DFT results

| compound | symmetry | system | theory | lowest zone-centre optic mode frequency (negative when imaginary) [cm⁻¹] |
|---|---|---|---|---|
| Ba4HgPb2 | R-3m | - | PBEsol | 31.02 |
| PdNi6Ag3Sn2 | P-3m1 | - | SevenNet-0 (machine-learned potential) | 40.41 |
| Sc5RhZn4 | P4/mmm | - | SevenNet-l3i5 (machine-learned potential) | 48.41 |
| C2H6N4Se2 | P21/c | external pressure of 3 GPa | rVV10 | 62.83 |
| Al5WCo4 | P4/mmm | - | PET-OMat-S (machine-learned potential) | 81.42 |
| ZrGeO4 | R-3m | - | rigid-ion Morse (force field) | -157.6 |
| SrScNi2Ga2 | P-3m1 | - | SevenNet-l3i5 (machine-learned potential) | 63.64 |
| CdZn3S3Se | Amm2 | - | Stillinger-Weber (force field) | 88.74 |